DFT results

Within r²SCAN+rVV10 and r²SCAN, tetragonal TlAlSe2 [I4/mcm, No. 140] is found to have a strongest infrared line of 325 cm-1, a strongest infrared line's intensity of 590 km/mol, a total infrared intensity of 1189 km/mol and a highest polar longitudinal frequency of 378 cm-1.